Computed values

compound, case, method, remark, result
hydrogen-terminated silicon (100) in the 2×1 reconstruction (one H at each end of every dimer), "one impact of a neutral 5 eV H atom, along the normal, straight-in line passing 1.92 Å from Si (z = −1.2 Å) and 0.14 Å from Si (z = −2.5 Å), z from the top, slab at 0 K, depth convention positive below the host's highest atom", r²SCAN molecular dynamics, "one trajectory, not a mean", kinetic energy of the projectile (at 0.3 fs) 5.05 eV; kinetic energy of the projectile (at 2.3 fs) 5.08 eV; kinetic energy of the projectile (at 4.3 fs) 5.13 eV; kinetic energy of the projectile (at 6.3 fs) 5.22 eV; kinetic energy of the projectile (at 8.3 fs) 5.36 eV; kinetic energy of the projectile (at 10.3 fs) 5.37 eV
"fluorinated monoclinic HfO2(-111), with 18.3 F per nm²", "one impact of a neutral 25 eV He atom, incident along the normal, on a line that passes 1.14 Å from F 1.0 Å above the top and 1.30 Å from Hf 0.5 Å below the top, slab at 0 K, depths below the host's highest atom, negative above it", r²SCAN molecular dynamics, "the total energy wasn't well conserved; one trajectory, not a mean", kinetic energy of the projectile (at 312.8 fs) 0.35 eV
clean Mo(110) surface, "one impact of a neutral 35 eV Ar atom, incident perpendicular to a 0 K slab, targeted 0.1 Å from the uppermost Mo atom, undeflected path passing 0.10 Å from a top Mo atom and 1.47 Å from one 2.1 Å below the top, depths positive below and negative above the uppermost host atom", r²SCAN molecular dynamics, "one trajectory, not a mean", kinetic energy of the projectile (at 34.5 fs) 7.23 eV; kinetic energy of the projectile (at 44.6 fs) 8.35 eV; kinetic energy of the projectile (at 54.7 fs) 8.59 eV; kinetic energy of the projectile (at 64.8 fs) 8.63 eV
AlN(0001) with three of every four top Al atoms bonded to NH2 and the fourth to NH3, "one impact of a neutral 50 eV Ar atom, incidence angle 0° from the normal, closest approach of the incident line 0.88 Å to H 0.5 Å up and 0.77 Å to H 0.3 Å up from the top, substrate temperature 0 K, depths taken below the uppermost host atom, with negative values above it", r²SCAN molecular dynamics, "one trajectory, not a mean", kinetic energy of the projectile (at 0.8 fs) 50.02 eV; kinetic energy of the projectile (at 5 fs) 49.75 eV; kinetic energy of the projectile (at 9.2 fs) 47.20 eV; kinetic energy of the projectile (at 13.5 fs) 34.96 eV; kinetic energy of the projectile (at 14.4 fs) 31.21 eV; kinetic energy of the projectile (at 19.3 fs) 16.21 eV
Si0.5Ge0.5(100)-2×1 passivated with one hydrogen atom per dimer atom, "one impact of a neutral 25 eV Ar atom, normal incidence at 0 K, aimed 0.1 Å off the highest Si, the path missing an H 1.4 Å above the top by 0.50 Å and a top-level Si by 0.10 Å, z measured downward from the host's highest atom, negative above it", r²SCAN molecular dynamics, "one trajectory, not a mean", kinetic energy of the projectile (at 33.4 fs) 6.21 eV; kinetic energy of the projectile (at 67.3 fs) 0.32 eV; kinetic energy of the projectile (at 143.3 fs) 0.67 eV; kinetic energy of the projectile (at 212.4 fs) 0.63 eV; kinetic energy of the projectile (at 329.6 fs) 0.49 eV; kinetic energy of the projectile (at 405.4 fs) 0.55 eV
single-layer WSe2, "one impact of a neutral 15 eV Ar atom, incident normally, aimed 0.1 Å from the top W atom, path 1.84 Å from an outermost Se and 1.87 Å from another outermost Se, slab at 0 K, depth is distance below the host's highest atom, negative above it", r²SCAN molecular dynamics, "one trajectory, not a mean", kinetic energy of the projectile (at 1.3 fs) 15.02 eV; kinetic energy of the projectile (at 8.9 fs) 14.91 eV; kinetic energy of the projectile (at 16.7 fs) 14.07 eV; kinetic energy of the projectile (at 24.9 fs) 10.55 eV; kinetic energy of the projectile (at 35.9 fs) 2.51 eV; kinetic energy of the projectile (at 38.7 fs) 1.20 eV